First-principles data

Formula & Symmetry & Case & Functional & Remark & Result & observed \\
\hline
Ga4Al4Se7S & P3m1 & +4.5% biaxial strain in the (0001) plane & r2SCAN+D3(BJ) & - & strain energy per atom 34.99 meV atom⁻¹; ⟨σ_∥⟩ (tension positive) 4.771 GPa & - \\
VRbP₂O₈ & C2/m & - & M11-L & doubtful & direction-averaged hole mass m_h (harmonic mean) 3.264 mₑ & - \\
Sn2Ge11Si & R3m & - & DFT (PBEsol) & doubtful & density of states N(E) averaged over approximately E_F ± 0.4 eV 0.147 states/eV per atom & - \\
MnO (manganese(II) oxide) & R3̄m & biaxially strained by -3.6% in the (0001) plane & DFT (r2SCAN) & - & highest Γ-point phonon frequency of the simulation cell 506.2 cm^-1; maximum local spin moment 4.426 μ_B; strain energy per atom 27.24 meV atom⁻¹; ⟨σ_∥⟩ (tension positive) -11.63 GPa & unstrained MnO (NaCl type, rhombohedrally distorted, R-3m): ordered moment 4.7 μB (for Mn) \\
InSH & Pm & +1% strain applied along the [001] axis & r2SCAN+D3(BJ) & - & strain energy per atom 0.338 meV atom⁻¹; tension-positive uniaxial stress 0.558 GPa & - \\
Ti5Co2 & C2/c & at 15 GPa & DFT (LDA) & - & calculated E_g 0.00 eV & - \\
Mg3La3Pt2Zn & P-62m & - & vdW-DF2 & - & density of states N(E) averaged over approximately E_F ± 0.2 eV 0.659 states/eV per atom & - \\
HgCu₂SiS₂Se₂ & Fmm2 & - & PBEsol+D3 & - & atomic volume 20.3 Å3/atom & - \\